1. Sn4Rh4CaSr (space group Cmmm): DFT-r2SCAN mean Ca–neighbor distance (16 nearest neighbors) 3.526 Å
2. BaCaMg2Au4Sn2 (space group C222): DFT-r2SCAN mean Ca–neighbor distance (16 nearest neighbors) 3.604 Å
3. SrCaAl4Pt2Pb2 (space group Amm2): DFT-r2SCAN mean Ca–neighbor distance (16 nearest neighbors) 3.528 Å